DFT results

[RPBE] YTaO4 in P21/c, (010) surface, 9.9 Å film: ionization energy = 7.23 eV
[PBE+D3] Sn2GeSi in R3m, (11-20) face, film thickness: 4.3 Å, termination: H: ionization energy = 4.73 eV
[PBE] zinc-blende CdS in F-43m, (110) face, 4.1 Å thick film: ionization energy = 6.00 eV; vs experiment: CdS (phase not stated): ionisation energy 6.7 eV (single crystal, (110) face, 1x1 surface)
[HSE06] rock-salt RbCl in Fm-3m, (001) face, 6.5 Å thick film: ionization energy = 6.92 eV